compound & space group & case & experiment & method & remark & result \\
\hline
SnSi2GeO8 & #1 & - & - & WC & doubtful: it includes the strain energy of another functional's geometry & formation energy -2.11 eV per atom \\
Fe2PtNi(110) surface & #47 & 4.2 Å thick layer & - & PBE & - & magnetic moment 1.83 μB per atom \\
anatase (TiO2) & - & neutral O vacancy defect, 30-atom supercell, O-rich conditions & - & PBEsol & - & formation energy 5.04 eV \\
PtPdSi & F-43m & - & - & PBE & - & formation energy -0.68 eV per atom \\
MgZnO2 & P3m1 & (11-20) surface, 6.6 Å film & - & LDA & - & electron affinity 3.75 eV \\
rhombohedral WS2 & - & 2D sheet, 1-layer-thick film & bulk WS2 (3R, R3m): smallest direct gap = 2.06 eV (77 K, A exciton transition energy, exciton binding not added) & PBE & - & calculated smallest direct gap 1.925 eV \\
Ge2SiN4 & I-42d & B substituting for Si, 1 in 4 & - & r²SCAN & - & net spin moment of the cell 0.999 μB; largest spin moment on one atom 0.097 μB \\
B20 NiSi & P213 & (001) surface, 9.0 Å film & - & WC & - & density of states within about 0.2 eV of the Fermi level 0.336 states/eV per atom \\